| Crystal | System | Method | Remark | Equilibrium charge state for any Fermi level position in the Si gap [e] |
|---|---|---|---|---|
| O vacancy with added NH near the interface of SiO2 on Si(001) (model 2) | 0.2 Å from interface 1 on the amorphous SiO2 side | TASK | one site in one model; shallow levels aren't counted | 0.00 |
| O_i close to the Si(001)–Si2N2O boundary | 3.8 Å into the Si from interface 2, bonded to 2 Si at charge 0 | HSE06 | one site in one model; shallow levels aren't counted | 0.00 |
| a regular Si atom (as a self-trapping site) near the interface of La-doped HfO2/SiO2 on Si(001) | 1.6 Å into the amorphous SiO2 from interface 2, the first interface of SiO2 with HfO2, at a site bonded to 4 O | HISS | one site in one model; shallow levels aren't counted | 0.00 |
| a Si dangling bond (backed by two N and one O) with added SH near the interface of Si4O5N2 on Si(001) | 4.1 Å into the amorphous Si4O5N2 from interface 1 | HSE06 | one site in one model; shallow levels aren't counted; a lower structure may be missing | 0.00 |